DFT results

| Compound | Symmetry | System | Method | Remark | Result |
|---|---|---|---|---|---|
| HF$_{2}$⁻-mediated Ta–O bond breaking with NH$_{4}$⁺ participation in the Ta$_{2}$O$_{5}$ model compound TaO(OH)$_{2}$-OTaO(OH)$_{2}$ in water | - | 3 more waters included explicitly, 1 mol dm⁻³ etchant with its components already associated, metal first takes up the new ligand | PBE0-D3(BJ)/SMD//B3LYP-D4 | this method missed its lab check; no saddle was found, so a constrained structure stands in for it; in ωB97M-V/SMD it lies below a neighboring minimum, so is no barrier from that side; includes the metal's uptake of water; the metal may hold too few waters; forms with a further bridge, which can be much lower, were left out | ΔG$_{TS4}$ relative to the sum of the isolated reactants (Ta-O scission, T = 25 °C) -74.6 kJ/mol |
| disordered RuO$_{2}$ on Ru(0001) with an OH density of 3.8 nm⁻² (ruthenium native-oxide model) | - | reaction O-H* + SiMe2(NMe2)2 → O-SiMe2(NMe2)* + HNMe2 (SiMe2(NMe2)2 = bis(dimethylamino)dimethylsilane), A = 1.57 nm² per cell | rev-vdW-DF2//r2SCAN+rVV10 | not checked against measurements; its electronic state is in doubt; one patch of a glass that a learned potential made | reaction energy from the separated reactants to the separated products -1.17 eV |
| Al$_{2}$O$_{3}$ (amorphous, 7.2 surface OH per nm²) | - | surface O atom (bonded to 3 Al, and to Ta of the adsorbate; 1.7 Å below the adsorbate-free surface's top heavy atom) beside intact adsorbed TaF5, coverage 0.90 × 10¹⁴ cm⁻² | r2SCAN ΔSCF on r2SCAN+rVV10 geometries | its lab check passed, but had no case like this; one small patch, and a learned potential made the glass; the surface is metastable, as it has a lower form; a bond of the surface opens | O 1s XPS binding energy referred to the vacuum level of the surface before adsorption and calibrated to a single measured peak 536.12 eV; binding energy offset of the oxygen 1s photoemission peak from the substrate's own peak 0.09 eV; initial-state component of the O 1s binding energy shift with respect to the substrate line 0.22 eV; final-state relaxation term in BE(O 1s) − BE(substrate O 1s) -0.13 eV |
| amorphous InGaZnO_x (In/Ga/Zn molar ratio 5/1/3) | - | O atom (neighbours Zn at 1.92 Å (which has 5 O), Zn at 2.04 Å (4 O), In at 2.17 Å (5 O), In at 2.18 Å (6 O); 2.52 Å from the defect) at interstitial H (charge -1; as H on metal; nearest metals In at 1.9 Å, In at 2.1 Å, Ga at 2.2 Å, Zn at 3.0 Å and Zn at 3.1 Å) | HSE06 on r2SCAN geometries | such values missed their lab check; a learned potential made the glass; usually not the lowest form at this charge; the sign means little, as η is near 1 | ¹⁷O quadrupolar coupling constant C_Q 0.91 MHz; electric-field-gradient (EFG) asymmetry η 0.90 |
| 2-atom Rh cluster on Ru(0001), with a full layer of H in fcc hollows | - | best structure found, including reacted configurations | DFT-PBEsol | the same calculation in r2SCAN+rVV10 missed its lab check; it reacts with the surface, and a lower structure may well be missing | average adatom–adatom binding energy per atom of the cluster, isolated-adatom reference (positive = attractive) 0.48 eV; E$_{form}$ per atom (vs. bulk metal) 1.32 eV; binding energy per atom relative to free atoms (positive = bound) 5.36 eV |
| CH3CCHN(CH3)CH3* → CH3CCN(CH3)CH3* + H* on Al/Ni-terminated NiAl(110) | - | - | rev-vdW-DF2 | - | C–H distance in the transition state, breaking bond 1.63 Å; absolute value of the transition-state imaginary frequency, frozen slab 789 cm⁻¹; Q$_{ads}$^TS (Bader, net) -1.30 e; ΔE$_{ZPE}$‡ for the forward reaction -0.15 eV |
| Rh (rhodium) | Fm$\bar{3}$m | Rh divacancy | DFT (r2SCAN) | not checked against measurements | migration volume 0.1 Å3; harmonic transition state theory (hTST) attempt frequency 14 THz; modulus of the transition state's imaginary vibrational frequency 1.5 THz |
| 4H-silicon carbide | P6$_{3}$mc | point defect $\mathrm{Al_{Si}}$, minimum-energy configuration at every charge state | hybrid DFT (HSE06) | not checked against measurements | ΔE^f (q = -1, E$_{F}$ = E$_{v}$, hydrostatic, ΔV/V$_{0}$ = -1.5%) 82 meV; ΔE^f (q = -1, E$_{F}$ = E$_{v}$, hydrostatic, ΔV/V$_{0}$ = +1.5%) -81 meV; strain-induced shift in formation energy under -2% in-plane biaxial strain on (001), q = -1, E$_{F}$ = E$_{VBM}$ 119 meV; strain-induced shift in formation energy under +2% in-plane biaxial strain on (001), q = -1, E$_{F}$ = E$_{VBM}$ -294 meV; ΔE$_{form}$ (-1% strain, uniaxial stress ∥ [100], q = -1, E$_{F}$ at VBM, most stable orientation) -29 meV; ΔE$_{form}$ (+1% strain, uniaxial stress ∥ [100], q = -1, E$_{F}$ at VBM, most stable orientation) -77 meV |